First-principles data

| crystal | symmetry | system | method | electron affinity [eV] |
|---|---|---|---|---|
| ordered Cd0.8Zn0.2S | Imm2 | (100) surface, 4.0 Å film | PBEsol | 3.79 |